Computed values

diamond cubic Si in Fd3̄m, Ga_{Si}-Ga_{Si} complex, net spin moment: 1 μB for charge -1, 0 μB for charge -2 / DD-r2SCAN + one-dimensional multiphonon theory with HSE06 coupling (remark: the pair isn't bound at some charges; other routes probably dominate; such values missed their lab check badly, and real capture can be far faster) / direct non-radiative multiphonon capture cross-section for electrons at room temperature, defect initially in charge state -1 1.5e-19 cm²
zinc-blende GaP in F4̄3m, V_{Ga} defect, net spin moment: 3 μB for charge 0, 2 μB for charge -1 / r2SCAN + one-dimensional multiphonon theory with HSE06 coupling (remark: the spin is unsure; the carrier changes its orbital on the way; from an extrapolated curve; other routes probably dominate; near or past the s-wave limit, so it only shows fast capture; such values missed their lab check badly, and real capture can be far faster) / direct multiphonon hole capture cross-section at room temperature, charge state -1 1.3e-13 cm²
quartz (SiO₂) in P3₂21, N_{O}-Liᵢ complex, net spin moment: 1 μB for charge +1, 0 μB for charge 0 / HSE06 + one-dimensional multiphonon theory (remark: such values missed their lab check badly, and real capture can be far faster) / direct multiphonon hole capture cross-section at room temperature, charge state 0 3.5e-18 cm² / direct multiphonon hole capture cross-section at 150 K, charge state 0 3.3e-18 cm² / direct multiphonon hole capture cross-section at 450 K, charge state 0 4.7e-18 cm² / C_p (300 K, direct multiphonon capture, defect charge q = 0 before capture) 2e-11 cm³/s / activation energy of the hole capture cross section near 300 K for charge state 0 0.01 eV
wurtzite AlN in P6₃mc, Ga_{Al}-V_{Al} complex, net spin moment: 3 μB for charge 0, 2 μB for charge -1 / HSE06 + one-dimensional multiphonon theory (remark: the carrier changes its orbital on the way; other routes probably dominate; such values missed their lab check badly, and real capture can be far faster) / direct multiphonon hole capture cross-section at room temperature, charge state -1 3.8e-19 cm² / direct multiphonon hole capture cross-section at 150 K, charge state -1 4e-19 cm² / direct multiphonon hole capture cross-section at 450 K, charge state -1 6.8e-19 cm² / C_p (300 K, direct multiphonon capture, defect charge q = -1 before capture) 3.5e-12 cm³/s / activation energy of the hole capture cross section near 300 K for charge state -1 0.02 eV
rutile TiO₂ in P4₂/mnm, Ga_{Ti} defect, net spin moment: 2 μB for charge +1, 1 μB for charge 0 / HSE06 + one-dimensional multiphonon theory (remark: depends on the cell's size; the host also self-traps holes; from an extrapolated curve; such values missed their lab check badly, and real capture can be far faster) / direct multiphonon hole capture cross-section at room temperature, charge state 0 7.2e-17 cm² / direct multiphonon hole capture cross-section at 150 K, charge state 0 2.4e-18 cm² / direct multiphonon hole capture cross-section at 450 K, charge state 0 3.2e-16 cm² / C_p (300 K, direct multiphonon capture, defect charge q = 0 before capture) 5.2e-10 cm³/s / activation energy of the hole capture cross section near 300 K for charge state 0 0.11 eV
tetragonal SrTiO₃, Al_{Ti} defect, net spin moment: 1 μB for charge 0, 0 μB for charge -1 / HSE06 + one-dimensional multiphonon theory (remark: one charge is never the lowest (negative U); depends on the cell's size; may include a distortion of the host itself; from an extrapolated curve; other routes probably dominate; such values missed their lab check badly, and real capture can be far faster) / direct multiphonon hole capture cross-section at room temperature, charge state -1 1.1e-15 cm² / direct multiphonon hole capture cross-section at 150 K, charge state -1 4.2e-16 cm² / direct multiphonon hole capture cross-section at 450 K, charge state -1 2e-15 cm² / C_p (300 K, direct multiphonon capture, defect charge q = -1 before capture) 7.5e-09 cm³/s / activation energy of the hole capture cross section near 300 K for charge state -1 0.04 eV
zinc-blende InP in F4̄3m, Rh_{In} defect, net spin moment: 1 μB for charge +1, 2 μB for charge 0 / HISS + one-dimensional multiphonon theory with HSE06 coupling (remark: the spin is unsure; from an extrapolated curve; such values missed their lab check badly, and real capture can be far faster) / direct multiphonon hole capture cross-section at room temperature, charge state 0 8.1e-16 cm²
baddeleyite (ZrO₂), Fe_{Zr} defect, net spin moment: 6 μB for charge +2, 5 μB for charge +1 / r2SCAN + one-dimensional multiphonon theory with HSE06 coupling (remark: the spin is unsure; one charge would lose its carrier to a band; the host also self-traps holes; from an extrapolated curve; such values missed their lab check badly, and real capture can be far faster) / direct multiphonon hole capture cross-section at room temperature, charge state +1 3.9e-22 cm²
4H-SiC in P63mc, Al on Si's site next to Al on Si's site, on the hexagonal site of Si and the hexagonal site of Si, net spin 1 μB at charge -1 and 0 μB at charge -2 / HSE06 + one-dimensional multiphonon theory (remark: the pair isn't bound at some charges; from an extrapolated curve; near or past the s-wave limit, so it only shows fast capture; such values missed their lab check badly, and real capture can be far faster) / direct multiphonon hole capture cross-section at room temperature, charge state -2 2.6e-14 cm² / direct multiphonon hole capture cross-section at 150 K, charge state -2 4.3e-14 cm² / direct multiphonon hole capture cross-section at 450 K, charge state -2 2.4e-14 cm² / C_p (300 K, direct multiphonon capture, defect charge q = -2 before capture) 2.3e-07 cm³/s / activation energy of the hole capture cross section near 300 K for charge state -2 -0.01 eV
wurtzite GaN in P63mc, F on N's site next to S on N's site, net spin 0 μB at charge +3 and 1 μB at charge +2, in a metastable form at charge +3 / HSE06 + one-dimensional multiphonon theory (remark: one charge is never the lowest (negative U); the pair isn't bound at some charges; one vibration describes it poorly; the repulsion is overstated; such values missed their lab check badly, and real capture can be far faster) / direct multiphonon hole capture cross-section at room temperature, charge state +2 5e-21 cm² / direct multiphonon hole capture cross-section at 150 K, charge state +2 9.4e-23 cm² / direct multiphonon hole capture cross-section at 450 K, charge state +2 3.9e-20 cm² / C_p (300 K, direct multiphonon capture, defect charge q = +2 before capture) 5.1e-14 cm³/s / activation energy of the hole capture cross section near 300 K for charge state +2 0.14 eV
cubic GaAs, N_{As}-Hᵢ complex, net spin moment: 0 μB for charge +1, 1 μB for charge 0 / HSE06 + one-dimensional multiphonon theory (remark: such values missed their lab check badly, and real capture can be far faster) / direct non-radiative multiphonon capture cross-section for electrons at room temperature, defect initially in charge state +1 5.5e-13 cm² / direct non-radiative multiphonon capture cross-section for electrons at 150 K, defect initially in charge state +1 1.4e-12 cm² / direct non-radiative multiphonon capture cross-section for electrons at 450 K, defect initially in charge state +1 3.2e-13 cm² / C_n (300 K, direct multiphonon capture, defect charge q = +1 before capture) 2.6e-05 cm³/s / local Arrhenius activation energy of the electron-capture cross-section σ_n at about 300 K, trap charge +1 before capture -0.04 eV / direct multiphonon hole capture cross-section at room temperature, charge state 0 3.5e-18 cm²
InGaZnO₄ in P2/m, Si_{Ga}-Zn_{Ga} complex, no cation disorder, net spin moment per supercell 1 μB in charge state +1 and 0 μB in charge state 0 / HISS + one-dimensional multiphonon theory with HSE06 coupling (remark: the carrier changes its orbital on the way; from an extrapolated curve; such values missed their lab check badly, and real capture can be far faster) / direct multiphonon hole capture cross-section at room temperature, charge state 0 5.7e-15 cm²
beta-Si₃N₄, C_{Si}-Ge_{Si} complex, net magnetization 0 μB (q = 0), 1 μB (q = -1), metastable geometry for q = 0 / r2SCAN + one-dimensional multiphonon theory with HSE06 coupling (remark: from an extrapolated curve; such values missed their lab check badly, and real capture can be far faster) / direct non-radiative multiphonon capture cross-section for electrons at room temperature, defect initially in charge state 0 3.1e-15 cm²
rutile GeO2 in P42/mnm, Au on Ge's site, net spin 1 μB at charge 0 and 2 μB at charge -1 / DD-r2SCAN + one-dimensional multiphonon theory with HSE06 coupling (remark: other routes probably dominate; such values missed their lab check badly, and real capture can be far faster) / direct non-radiative multiphonon capture cross-section for electrons at room temperature, defect initially in charge state 0 2.6e-20 cm²
β-Ga2O3 in C2/m, S on O's site, on the O site with 3 Ga neighbours at a mean 1.91 Å, net spin 1 μB at charge +1 and 0 μB at charge 0 / HSE06 + one-dimensional multiphonon theory (remark: one charge is never the lowest (negative U); other routes probably dominate; such values missed their lab check badly, and real capture can be far faster) / direct non-radiative multiphonon capture cross-section for electrons at room temperature, defect initially in charge state +1 1.6e-22 cm² / direct non-radiative multiphonon capture cross-section for electrons at 150 K, defect initially in charge state +1 5.5e-24 cm² / direct non-radiative multiphonon capture cross-section for electrons at 450 K, defect initially in charge state +1 3.1e-21 cm² / C_n (300 K, direct multiphonon capture, defect charge q = +1 before capture) 3.7e-15 cm³/s / local Arrhenius activation energy of the electron-capture cross-section σ_n at about 300 K, trap charge +1 before capture 0.18 eV
bixbyite In₂O₃, Se_{O} defect, net spin moment: 1 μB for charge +5, 0 μB for charge +4 / HISS + one-dimensional multiphonon theory with HSE06 coupling (remark: it has rearranged away from the named sites; one charge is never the lowest (negative U); an unsure charge correction; other routes probably dominate; such values missed their lab check badly, and real capture can be far faster) / direct non-radiative multiphonon capture cross-section for electrons at room temperature, defect initially in charge state +5 1.7e-24 cm²
cubic Y₂O₃, Ca_{Y} defect, Y sublattice position coordinated by 6 O atoms, mean separation 2.28 Å, total spin magnetization 2 μB (charge state +1), 1 μB (charge state 0) / DD-r2SCAN + one-dimensional multiphonon theory with HSE06 coupling (remark: the same atoms are lower as another defect; the host also self-traps holes; from an extrapolated curve; such values missed their lab check badly, and real capture can be far faster) / direct multiphonon hole capture cross-section at room temperature, charge state 0 7.7e-15 cm²
BN in F-43m, vacancy of N, net spin 1 μB at charge +2 and 0 μB at charge +1 / HSE06 + one-dimensional multiphonon theory (remark: other routes probably dominate; such values missed their lab check badly, and real capture can be far faster) / direct multiphonon hole capture cross-section at room temperature, charge state +1 1.2e-22 cm² / direct multiphonon hole capture cross-section at 150 K, charge state +1 1.4e-23 cm² / direct multiphonon hole capture cross-section at 450 K, charge state +1 3.2e-22 cm² / C_p (300 K, direct multiphonon capture, defect charge q = +1 before capture) 1.4e-15 cm³/s / activation energy of the hole capture cross section near 300 K for charge state +1 0.07 eV
zinc-blende ZnSe in F-43m, Cr on Zn's site, net spin 3 μB at charge +1 and 4 μB at charge 0 / DD-r2SCAN + one-dimensional multiphonon theory with HSE06 coupling (remark: from an extrapolated curve; such values missed their lab check badly, and real capture can be far faster) / direct multiphonon hole capture cross-section at room temperature, charge state 0 1.9e-15 cm²
HfZrO₄ in Pc, Ga_{Hf}-V_{O} complex, at an O site coordinated by 2 Hf and 1 Zr (mean distance 2.11 Å), magnetic moment 0 μB in charge state +1 and 1 μB in charge state 0, metastable configuration in charge state +1 / HISS + one-dimensional multiphonon theory with HSE06 coupling (remark: one charge is never the lowest (negative U); near or past the s-wave limit, so it only shows fast capture; such values missed their lab check badly, and real capture can be far faster) / direct non-radiative multiphonon capture cross-section for electrons at room temperature, defect initially in charge state +1 1e-14 cm²
zinc-blende SiGe in F-43m, B on Si's site next to a vacancy of Si, an ordered alloy, net spin 0 μB at charge +1 and 1 μB at charge 0 / HSE06 + one-dimensional multiphonon theory (remark: the same atoms are lower as another defect; the carrier changes its orbital on the way; such values missed their lab check badly, and real capture can be far faster) / direct multiphonon hole capture cross-section at room temperature, charge state 0 3.3e-14 cm² / direct multiphonon hole capture cross-section at 150 K, charge state 0 6.3e-14 cm² / direct multiphonon hole capture cross-section at 450 K, charge state 0 2.3e-14 cm² / C_p (300 K, direct multiphonon capture, defect charge q = 0 before capture) 5.8e-07 cm³/s / activation energy of the hole capture cross section near 300 K for charge state 0 -0.02 eV
zinc-blende ZnS, Pb_{Zn} defect, net spin moment: 1 μB for charge +1, 0 μB for charge 0 / HSE06 + one-dimensional multiphonon theory (remark: other routes probably dominate; depends on where the coupling is taken; such values missed their lab check badly, and real capture can be far faster) / direct multiphonon hole capture cross-section at room temperature, charge state 0 8.8e-23 cm² / direct multiphonon hole capture cross-section at 150 K, charge state 0 6.4e-24 cm² / direct multiphonon hole capture cross-section at 450 K, charge state 0 7.2e-22 cm² / C_p (300 K, direct multiphonon capture, defect charge q = 0 before capture) 1e-15 cm³/s / activation energy of the hole capture cross section near 300 K for charge state 0 0.13 eV
2H-WSe₂, Cl_{Se} defect, net spin moment: 0 μB for charge +1, 1 μB for charge 0 / HSE06 + one-dimensional multiphonon theory (remark: from an extrapolated curve; near or past the s-wave limit, so it only shows fast capture; such values missed their lab check badly, and real capture can be far faster) / direct non-radiative multiphonon capture cross-section for electrons at room temperature, defect initially in charge state +1 5.3e-13 cm² / direct non-radiative multiphonon capture cross-section for electrons at 150 K, defect initially in charge state +1 1.3e-12 cm² / direct non-radiative multiphonon capture cross-section for electrons at 450 K, defect initially in charge state +1 2.9e-13 cm² / C_n (300 K, direct multiphonon capture, defect charge q = +1 before capture) 9.3e-06 cm³/s / local Arrhenius activation energy of the electron-capture cross-section σ_n at about 300 K, trap charge +1 before capture -0.04 eV
monoclinic HfO₂ in P2₁/c, Al_{Hf}-V_{O} complex, O sublattice position coordinated by 3 Hf atoms, mean separation 2.08 Å, total spin magnetization 0 μB (charge state +1), 1 μB (charge state 0) / HISS + one-dimensional multiphonon theory with HSE06 coupling (remark: near or past the s-wave limit, so it only shows fast capture; such values missed their lab check badly, and real capture can be far faster) / direct non-radiative multiphonon capture cross-section for electrons at room temperature, defect initially in charge state +1 2e-14 cm²